First-principles data

Au$_{2}$Cu$_{6}$Pd$_{4}$Y (Immm, No. 71) was studied in r2SCAN meta-GGA, where its volume equals 15 Å³/atom.

Sn2AsTe (R-3m) was studied in r2SCAN+rVV10, where its volume equals 28 Å³/atom.

Within r2SCAN meta-GGA, Pd$_{3}$K$_{2}$S$_{4}$ (Fmmm, No. 69) is found to have a volume of 24 Å³/atom.

Al$_{2}$Sr$_{4}$Sb$_{2}$Te$_{3}$ (P6$_{3}$/mmc, No. 194) was studied in r2SCAN+rVV10, where its volume equals 34 Å³/atom.

Within r2SCAN meta-GGA, AlRh$_{2}$Nd$_{2}$ (Immm, No. 71) is found to have a volume of 21 Å³/atom.

Within r2SCAN meta-GGA, AgLiKSbS$_{4}$ (P-42$_{1}$m, No. 113) is found to have a volume of 25 Å³/atom.

Within r2SCAN meta-GGA, Ta3Ru8Al5 (P4/mmm) is found to have a volume of 14 Å³/atom.

Within HSE06 hybrid DFT, SrGd7Sc8HO15 (Cm) is found to have a volume of 18 Å³/atom.

Within r2SCAN meta-GGA, La7Ni17 (C2) is found to have a volume of 16 Å³/atom.

Within r2SCAN+rVV10, ZnGeTe$_{2}$ (P3m1, No. 156) is found to have a volume of 28 Å³/atom.

Within r2SCAN meta-GGA, InAl11O17 (P63/mmc) is found to have a volume of 11 Å³/atom.

ZrCuNS (R-3m, No. 166) was studied in HSEsol, where its volume equals 14 Å³/atom.

La$_{2}$BaSe$_{4}$ (I-42d, No. 122) was studied in r2SCAN+rVV10, where its volume equals 28 Å³/atom.

Within r2SCAN meta-GGA, BiPbYLa (Cmcm, No. 63) is found to have a volume of 33 Å³/atom.

Within r2SCAN+rVV10, Y$_{7}$RbTe$_{20}$ (C222$_{1}$, No. 20) is found to have a volume of 32 Å³/atom.

Within r2SCAN meta-GGA, GaPd$_{2}$Li (P4/mmm, No. 123) is found to have a volume of 14 Å³/atom.

Within r2SCAN meta-GGA, ZrCaSb$_{2}$ (Fd-3m, No. 227) is found to have a volume of 28 Å³/atom.

Ag15Cd8Ge8BCSe31 (P1) was studied in HSEsol, where its volume equals 25 Å³/atom.

SnNiSm (Pnma, No. 62) was studied in r2SCAN meta-GGA, where its volume equals 21 Å³/atom.

Within r2SCAN+rVV10, Bi$_{4}$Sn$_{4}$AlTi$_{15}$Cs (P-6m2, No. 187) is found to have a volume of 22 Å³/atom.

Within r2SCAN+rVV10, Ba$_{2}$P (P6$_{3}$/mmc, No. 194) is found to have a volume of 48 Å³/atom.

Within r2SCAN meta-GGA, Pt$_{2}$Ru$_{3}$ (P6$_{3}$/mmc, No. 194) is found to have a volume of 14 Å³/atom.

Within r2SCAN+rVV10, Mg$_{3}$AsP (P3m1, No. 156) is found to have a volume of 20 Å³/atom.

Within r2SCAN meta-GGA, Sc2Zr7N10 (R-3m) is found to have a volume of 12 Å³/atom.